compound	space group	system	theory	remark	result
MoC (molybdenum monocarbide)	P6̄m2, #187	(101̄0) slab, WC-type structure, 17.7 Å slab, with a stepped cut in a cell of 5.64 × 5.82 Å, on one of the slab's two faces, for the C atom 1.46 Å below the outermost atom	DFT-r2SCAN	-	q_Bader -1.40 e; closest C-Mo contact 2.163 Å
NiSi (nickel monosilicide)	Pnma, #62	(100) slab, MnP-type structure, axes b < a < c, 15.3 Å slab, with a stepped cut in a cell of 6.49 × 6.49 Å at 118°, on one of the slab's two faces, for the Si atom 0.13 Å below the outermost atom	DFT-r2SCAN	may depend on the slab's thickness	q_Bader 0.36 e; closest Si-Ni contact 2.305 Å
VAl₃ (vanadium trialuminide)	I4/mmm, #139	(101) slab, D022 structure, 17.0 Å slab, with a stepped cut in a cell of 4.89 × 7.21 Å at 74°, for the Al atom 0.69 Å below the outermost atom	DFT-r2SCAN	r2SCAN probably overstates the clean faces' magnetism	q_Bader 0.02 e; nearest-neighbour Al-Al distance 2.679 Å; atomic magnetic moment 0.06 μB
Nb (niobium)	Im3̄m, #229	(211) slab, 16.2 Å slab, with a stepped cut in a cell of 2.86 × 9.34 Å, for the Nb atom 2.50 Å below the outermost atom	DFT-r2SCAN	r2SCAN probably overstates the clean faces' magnetism	q_Bader 0.16 e; nearest-neighbour Nb-Nb distance 2.68 Å